Simulation summary

- tetragonal CHN, at 1.5 GPa: DD-RSH-CAM computed band gap Eg 10.8 eV